Simulation summary

According to PBE+D3(BJ), Nb1 Te4 W1 (space group Cm) has a mean spacing of the layers of 6.651 Å.
At the PBE+D3(BJ) level, HfSnS4 (space group C2/m) shows a mean spacing of the layers of 5.793 Å.
At the PBE+D3(BJ) level, Bi2 Sb2 Se3 Te3 (space group C2/m) shows a mean spacing of the layers of 9.671 Å.
According to r2SCAN+D3(BJ), In6Te2Se3S (space group Cm) has a mean spacing of the layers of 8.728 Å.
At the PBE+D3(BJ) level, Sb4 Se3 Te3 (space group Pm) shows a mean spacing of the layers of 12.30 Å.
At the PBE+D3(BJ) level, Bi1 Sb3 Te6 (space group Pm) shows a mean spacing of the layers of 9.943 Å.
According to rev-vdW-DF2, Pt1 Se4 Sn1 (space group C2/m) has a mean spacing of the layers of 5.525 Å.
According to r2SCAN+D3(BJ), Pt4Tl2Bi3I3 (space group Cm) has a mean spacing of the layers of 5.980 Å.
According to PBE+D3(BJ), In6 S1 Se5 (space group Cm) has a mean spacing of the layers of 8.266 Å.
At the r2SCAN+rVV10 level, Bi4 S1 Sb2 Te8 (space group C2/m) shows a mean spacing of the layers of 10.36 Å.
According to PBE+D3(BJ), Hf1 Pt2 S6 (space group C2/m) has a mean spacing of the layers of 5.458 Å.
At the PBE+D3(BJ) level, BiSbS3 (space group C2/m) shows a mean spacing of the layers of 8.786 Å.
At the PBE+D3(BJ) level, Al1 Cl3 (space group C2/m) shows a mean spacing of the layers of 5.885 Å.
At the PBE+D3(BJ) level, MoTe2 (space group P21/m) shows a mean spacing of the layers of 6.584 Å.
According to PBE+D3(BJ), Mo3 Te8 Ti1 (space group Pm) has a mean spacing of the layers of 13.03 Å.
At the PBE+D3(BJ) level, Ga1 In2 Se3 (space group Cm) shows a mean spacing of the layers of 8.225 Å.